We ran r²SCAN+rVV10 on the reaction [C4H9S]* + Hf(MeCp)2Me2 → Me* + [C4H9S]Hf(MeCp)2Me (Hf(MeCp)2Me2 = dimethylbis(methylcyclopentadienyl)hafnium) at a full inhibitor layer of butanethiol (bound by BuSH + OH* → C4H9S* + H2O; 3.3 per nm²), less one molecule per cell, on amorphous HfO2 with 6.7 OH/nm² (1.19 nm² cell) (remark: not checked against measurements; one patch of a glass that a learned potential made) and found that its ETS − E(separated reactants) is 0.41 eV, its activation energy from the adsorbed state is 1.29 eV, its ΔEr for forming the adsorbed products from the non-interacting reactants is 0.42 eV and its reaction energy including product desorption, relative to the separated reactants is 1.58 eV.